Simulation summary

Calculations on the reaction O-H* + HfCpCl3 → O-HfCl3* + CpH (HfCpCl3 = trichloro(cyclopentadienyl)hafnium) at a full inhibitor layer of butanethiol (bound by BuSH + OH* → C4H9S* + H2O; 3.3 per nm²), less one molecule per cell, on amorphous HfO2 with 6.7 OH per nm² (1.19 nm² cell) with rev-vdW-DF2//r2SCAN+rVV10 (remark: not checked against measurements; one patch of a glass that a learned potential made) yield an apparent activation energy relative to the separated reactants of 0.12 eV, an activation barrier from the adsorbed state of 1.41 eV, an ETS(inhibited) − ETS(uninhibited), each at its best site of 1.02 eV, a ΔE_rxn (separated reactants → adsorbed products) of -0.39 eV and an E(separated products) − E(separated reactants) of -0.59 eV.

Calculations on the reaction O-H* + Ru(tmm)(CO)3 → O-Ru(CO)3(tmm·H)* (Ru(tmm)(CO)3 = tricarbonyl(trimethylenemethane)ruthenium) at a full inhibitor layer of phenol (bound by phenol + OH* → C6H5O* + H2O; 4.1 per nm²), less one molecule per cell, on a-SiO2 with a surface OH coverage of 4.1 per nm² (1.45 nm² of surface per supercell) with optB88-vdW//r2SCAN+rVV10 (remark: not checked against measurements; one patch of a glass that a learned potential made; the slab has a lower form) yield a ΔE_rxn (separated reactants → adsorbed products) of 1.04 eV.

Calculations on TaCl5 adsorbed on a full inhibitor layer of aniline (bound by aniline → C6H6N* + ½ H2; 2.7 per nm²), less one molecule per cell, on clean W(110) (lateral cell area 1.48 nm², under 10 Pa of gas) with transition-state theory on r2SCAN+rVV10 (remark: not checked against measurements; with estimated vibrations) yield a base-10 logarithm of the equilibrium fractional coverage of the intact adsorbate at 400 °C, without reactions of 0.0.

Calculations on the reaction [C5H7O2]* + HfCp2Me2 → Me* + [C5H7O2]Hf(C5H5)2Me* (HfCp2Me2 = bis(cyclopentadienyl)dimethylhafnium) at a full inhibitor layer of acetylacetone (enol) (bound by Hacac → C5H7O2* + ½ H2; 2.5 per nm²) on clean Ru(0001) (1.57 nm² of surface per supercell) with r2SCAN+rVV10 (remark: other bonds change too) yield a reacting Hf-O distance at the transition state of 2.82 angstrom, a reacting Hf-C distance at the transition state of 2.51 angstrom and a reacting C-Ru distance at the transition state of 2.24 angstrom.

With r2SCAN+rVV10, we obtain for Mo(CO)6 adsorbed on a full inhibitor layer of 2,2,6,6-tetramethyl-3,5-heptanedione (enol) (bound by Hthd → C11H19O2* + ½ H2; 1.7 per nm²) on bare TiN(100) surface (1.78 nm² of surface per supercell) (remark: its electronic state is in doubt) a shortest O–H distance between the molecule and an inhibitor (O in the molecule, H in the inhibitor) of 2.55 angstrom, a z(Mo, precursor) − z(top heavy atom, undisturbed layer) of 2.0 angstrom and a Bader charge of the adsorbate of -0.14 e.